| Crystal | Method | Result |
|---|---|---|
| elementary step NH<sub>2</sub>* + O* → NH* + OH* on Ni(111) | rev-vdW-DF2 | N-H distance in the transition state (breaking bond) 1.35 Å; H-O distance in the transition state (forming bond) 1.22 Å; magnitude of the transition state's imaginary frequency (rigid slab) 1526 cm-1; net Bader charge on the adsorbate in the transition state -1.21 e; zero-point correction to the forward barrier -0.18 eV |
| CNH<sub>2</sub>_ads → CNH_ads + H_ads on silicon-terminated TiSi<sub>2</sub>(111) with the C54 structure | rev-vdW-DF2 | N-H distance in the transition state (breaking bond) 1.52 Å; magnitude of the transition state's imaginary frequency (rigid slab) 1076 cm-1; net Bader charge on the adsorbate in the transition state -1.80 e; zero-point correction to the forward barrier -0.18 eV |
| the reaction Mo(NH)Cl3* → MoNCl3* + H* on Mo/N-terminated β-Mo2N(001) | rev-vdW-DF2 | N-H distance in the transition state (breaking bond) 1.43 Å; magnitude of the transition state's imaginary frequency (rigid slab) 1345 cm-1; net Bader charge on the adsorbate in the transition state -1.42 e; zero-point correction to the forward barrier -0.17 eV |
| the reaction CH3NH* → CH3N* + H* on Mo(111) | rev-vdW-DF2 | N-H distance in the transition state (breaking bond) 1.50 Å; magnitude of the transition state's imaginary frequency (rigid slab) 1347 cm-1; net Bader charge on the adsorbate in the transition state -0.91 e; zero-point correction to the forward barrier -0.22 eV |